First-principles data

formula	space group	functional	formation energy [eV atom⁻¹]
orthorhombic GaFe₁₄Mo	Cmmm	DFT-r2SCAN	0.0